DFT results

| Formula | Symmetry | System | Method | Remark | Result |
|---|---|---|---|---|---|
| an O dangling bond (backed by one Si) near the interface of SiO2 on Si0.5Ge0.5(001) strained to Si | - | 5.3 Å into the amorphous SiO2 from interface 1, total charge 0, reaction: O-H + H′2 → O-H′ + HH′ | HSE06 hybrid DFT | one path at one site in one model; the products have a lower arrangement; this method missed its lab check | backward barrier 2.89 eV |
| Ru2Al3 | I4/mmm | Ir on Al's site, the lowest of the inequivalent sites, rich limits set by the pure elements or spontaneous vacancies, ignoring other compounds | RPBE on r²SCAN geometries | not checked against measurements | dissolution energy of Ir from bulk Ir (Ru-rich) 0.73 eV; dissolution energy of Ir from bulk Ir (Al-rich) 1.86 eV |
| amorphous In-Ga-Zn oxide (In:Ga:Zn = 2:3:1) | - | In atom (neighbours O at 2.09, 2.09, 2.11, 2.15, 2.23 and 2.61 Å; nearest metal Ga at 3.23 Å), defect-free, quenched sample 7 | LAK ΔSCF on r²SCAN geometries | not checked against measurements; a learned potential made the glass | In 3d core-level binding energy shift relative to the In average in the defect-free film -0.26 eV |
| reaction MoCp2Cl2* + Al(CH3)3* → MoCp2Cl* + Al(CH3)3Cl* on Mo(110) | - | - | harmonic transition-state theory on rev-vdW-DF2 | this method missed its lab check on barriers; a pose with a barely broken bond is lower; an adsorbate's ring lies on the surface, and has nearly left its metal; the barrier may be far too high, as the path may not begin at the reactant's lowest pose; only an estimate, as no saddle converged | log10 kb (s⁻¹ per site, unit coverages) at 300 °C -11.1 |
| CHCHCHCHCCH₂C* + O* → CHCCHCHCCH₂C* + OH* step on the (100) surface of Ir | - | - | harmonic transition-state theory on rev-vdW-DF2 | this method missed its lab check on barriers | log10(kf/s⁻¹) at 200 °C, per site at unit coverages -1.2; log10(kf/s⁻¹) at 300 °C, per site at unit coverages 1.4; log10(kf/s⁻¹) at 400 °C, per site at unit coverages 3.2; log10 kb (s⁻¹ per site, unit coverages) at 300 °C -3.9 |
| edge-site SiF₂-Si bond of a Si10 cluster model of H-terminated Si(100), oxidized in water by a H₂O₂ + NH₃ mixture | - | stepwise oxidation mechanism, with 3 additional explicit waters, etchant as a preformed complex at 1 M | B3LYP-D4/C-PCM | this method missed its lab check | Gibbs free energy at 25 °C of the upper point relative to the lower point (points taken from the ωB97M-V barrier) 41.8 kJ/mol |
| a regular Si-Si bond with added F near the interface of SiO2 on Si0.75Ge0.25(001) strained to Si | - | 1.6 Å into the Si0.75Ge0.25 from interface 1 | HSE06 hybrid DFT | one site in one model; shallow levels aren't counted; its depth differs with its charge | equilibrium charge state with EF = E_VBM of Si₀.₇₅Ge₀.₂₅ 1 e; stable defect charge state at EF = EC of Si₀.₇₅Ge₀.₂₅ -1 e |
| elementary step TiF₄* → TiF₃* + F* on the Al-terminated (110) surface of Al₃Ti at a preadsorbed Al coverage of 17.1 nm⁻² | - | surface cell area 1.4 nm² | harmonic transition-state theory on r²SCAN+rVV10//rev-vdW-DF2 | the same calculation in rev-vdW-DF2 missed its lab check on clean surfaces' barriers; a structure isn't fully relaxed; DFT didn't follow the whole path; may be too fast, as any rise to the separated fragments isn't counted | decadic logarithm of the forward rate coefficient in s⁻¹ at 200 °C 11.0; decadic logarithm of the forward rate coefficient in s⁻¹ at 300 °C 11.2; decadic logarithm of the forward rate coefficient in s⁻¹ at 400 °C 11.3; log10 of the reaction probability per incident gas molecule at 300 °C 0.0 |
| wurtzite AlN | P63mc | Mo on Al's site, charge +2, spin 1/2, about Cs symmetry, nucleus: N with 1 Mo at 1.95 Å and 3 Al at 1.96 Å, 1.95 Å from the atom with the most spin | PBEsol on HSE06 geometries | - | isotropic hyperfine parameter A_iso of ¹⁴N -2.24 MHz; axial part b of the ¹⁴N hyperfine interaction (A∥ = a_iso + 2b) 3.15 MHz; quadrupolar coupling constant CQ for nitrogen-14 -0.71 MHz; net unpaired spin inside the atomic Voronoi polyhedron 0.062 electrons |
| dangling bond of N3≡Ga• type near the SiO₂ interface with both polar faces of Al₀.₂₅Ga₀.₇₅N | - | 0.6 Å into the Al0.25Ga0.75N from interface 1, the metal face, (0001), of Al0.25Ga0.75N against SiO2, total charge 0, reaction: among the atoms of Ga-H + HCl, a step that breaks Ga-O, Ga-H and Cl-H and forms Al-Cl and H-H | r²SCAN+rVV10 | one path at one site in one model; a more direct path may be much lower; an end point may not be fully relaxed; may include a change elsewhere in the stack; more than one step, with one saddle converged; the path dips below its end; not checked against measurements | backward barrier 1.35 eV |
| ZnInGaO4 | R3m | P on Ga's site, ordered model, charge +2, no free-carrier scattering, 1e20 defects/cm³, 300 K, relaxation-time approximation | PBEsol (partly with r²SCAN force constants) + T-matrix and Boltzmann transport | the same calculation in r2SCAN missed its lab check on dopants that give free carriers; the defect's scattering is probably a little low; the real, disordered material conducts heat much less well | phonon MFP at 50% thermal conductivity accumulation 200 nm |
| bulk crystalline LaF₃ | P-3c1 | etch reaction LaF3(s) + 2 NH3(g) → LaF(NH2)2(g) + 2 HF(g) | RPBE//r²SCAN+rVV10 | only r2SCAN+rVV10 has a lab check's verdict | overall reaction energy per removed atom 5.49 eV |